DFT results

We ran hybrid DFT (HSE06) on an As substitutional on Ge (As_Ge) (site 2 of 4) in Ge4 Sn3 [#166] (1/24 substitution) and found that its DOS within ~0.4 eV of E_F is 0.115 states/eV per atom.

When Zr3Rh2PdAl3 [P31m] is calculated with DFT (r2SCAN), the DOS within ~0.4 eV of E_F is 0.449 states/eV per atom.